With finite-field PBEsol, we obtain for those unreacted O-H bonds that were held in place (1 per cell) around the step O-H* + MoOCl4 → O-MoOCl3* + HCl on α-cristobalite SiO2(101) surface with 4.9 single silanol groups per nm² (lateral cell size 1.6 nm²) (remark: not checked against measurements; the product may have lower forms; each bond is taken as a local mode) a total IR absorption intensity of these bonds' stretches in the step's product state (E-field along the surface normal) of 2 km/mol.